RPBE run on Cu(111) with a lattice strain of −1% (165 °C, 10000 Pa) (remark: counted from water less hydrogen) finished: energy of O(ads) = 1.10 eV
RPBE run on −2%-strained Pt/Ru(0001) surface at 5 Pa and 300 °C (remark: counted from water less hydrogen) finished: energy of O(ads) = 2.40 eV